How well do first-principles methods describe β-Cu3Sb?

Lattice constant a. In the lab it is 6.01 Å (D0_3 (BiF3 type)) and 6 Å (cubic, CaF2-related). Calculations give 6.128 Å with GGA-PBEsol and 6.173 Å with r²SCAN.